{"compound": "W(110) (bare) against a-Si3N4 terminated by NH2 at 4.3 per nm² and NH at 4.3 per nm²", "system": "initial uptake of MoCl5 after the inhibitor HCOOH (100 Pa; a layer with a one-molecule gap in each cell wherever it stays), precursor gas at 10 Pa", "method": "transition-state theory on r2SCAN+rVV10 (no better than guessing on published processes)", "remark": "this method missed its lab check on sticking probabilities; first steps on ideal surfaces, not a film's selectivity; one patch of a glass that a learned potential made; the slab has a lower form; this approach missed its lab check on selectivity; uptake on Si3N4 may be too low", "log10 of the uptake rate on W(110) over that on Si3N4 (250 °C)": 5.0}